* CrPd<sub>2</sub>PtNi<sub>4</sub> (space group P4/mmm): DFT (PBEsol) (remark: not the ground state; doubtful) magneto-crystalline anisotropy energy per atom (positive values indicate an easy axis) 0.107 meV atom⁻¹, E<sub>MCA</sub>/V (easy axis positive) 1.398 MJ/m³
* RhSn2 (space group Pnma): DFT-LDA density of electronic states g(E) within roughly 0.4 eV on either side of the Fermi level 0.489 states/eV per atom
* LiNbO3-type MgTiO<sub>3</sub>, [1-100] axis strained uniaxially by +1.5%: HSE06 hybrid DFT (remark: doubtful) CBM effective mass 1.70 m_0
* CdHgS<sub>2</sub> (space group P4/mmm): r2SCAN meta-GGA volume 20.8 Å^3/atom
* VZr2NbO8 (space group Cmm2): r2SCAN meta-GGA density of electronic states g(E) within roughly 0.4 eV on either side of the Fermi level 0.259 states/eV per atom, spin polarization around the Fermi energy 99.98 %, maximum spin magnetic moment on a single atom 1.798 Bohr magnetons
* Sc<sub>2</sub>BC<sub>2</sub> (space group I4/mmm): DFT-LDA density of electronic states g(E) within roughly 0.2 eV on either side of the Fermi level 0.360 states/eV per atom
* MnIrCoSn (space group F-43m): SOGGA11 volume 15.2 Å^3/atom
* InSbF<sub>6</sub> (space group C2/m): mTASK (remark: doubtful: the cell may not be fully relaxed) computed energy band gap 4.22 eV
* Ca<sub>3</sub>MgC<sub>6</sub> (space group Pm): HSE06 hybrid DFT volume 15.8 Å^3/atom
* RuCoNi<sub>2</sub> (space group Imm2): OFR2 magnetization M 0.89 Bohr magnetons per atom
* TiC (space group P63/mmc), at 4 GPa: DFT-LDA density of electronic states g(E) within roughly 0.2 eV on either side of the Fermi level 0.260 states/eV per atom, mean carrier speed at the Fermi energy 4.257 10⁵ m/s
* CuBSSe (space group Cc), at a pressure of 16 GPa: M05-2X computed lowest direct bandgap 4.464 eV
* Lu3Pb7 (space group Cmmm): DFT (PBEsol) volume 26.8 Å^3/atom
* Ag<sub>12</sub>In<sub>3</sub>Sn (space group P4/mmm): BLYP density of electronic states g(E) within roughly 0.4 eV on either side of the Fermi level 0.299 states/eV per atom
* NaAc<sub>2</sub>RuSe<sub>6</sub> (space group Fm-3m): PET-OMat-S (machine-learned potential) (remark: not the ground state) softest optical mode frequency at q = 0 (negative if unstable) -87.84 cm⁻¹
* Fe2RuNi2Cu (space group C2), spins parallel: LDA (VWN) magnetization M 0.74 Bohr magnetons per atom